Simulation summary

- wurtzite Al0.67Sc0.33N(0001) film sandwiched between Ti-terminated TiN(111) electrodes under short-circuit conditions, 8 cation planes thick, ordered alloy with zigzag chains of the rarer cation, rock-salt TiN strained to fit the film, abrupt single-domain model, polarized from bottom to top, with one added H atom in the layer of cation plane 2 from the bottom, one per 55 Å², neutral cell, planes counted from the interface that the polarization points away from: r2SCAN+rVV10 (remark: not checked against measurements; the electrode is strained by up to 5.6%) N(EF) in cation plane 7 0.0058 per eV per cation, N(EF) in cation plane 8 0.020 per eV per cation